crystal; system; theory; remark; quadrupolar coupling C_Q(²H) [MHz]; EFG asymmetry parameter η
amorphous Ga-Zn-O with Ga:Zn = 2:1; "H atom (neighbours Zn at 1.66 Å (which has 4 O), Ga at 1.69 Å (3 O); nearest O at 2.60 and 2.60 Å) at interstitial H (charge -1; as H on metal; nearest metals Zn at 1.7 Å, Ga at 1.7 Å, Ga at 3.2 Å, Ga at 3.3 Å and Ga at 3.4 Å)"; HSE06 on r²SCAN geometries; "such values missed their lab check, which had only other elements; a learned potential made the glass; usually not the lowest form at this charge; includes a lasting rearrangement of the glass"; 0.068; 0.45